DFT results

| Compound | Space group | Method | avg. Bader vol. (Bi) [Å³] | avg. Bader vol. (Sn) [Å³] | avg. Bader vol. (S) [Å³] |
|---|---|---|---|---|---|
| bismuth tin sulfide Bi₂SnS₄ | #12 | r2SCAN+rVV10 | 22.6 | 21.5 | 27.9 |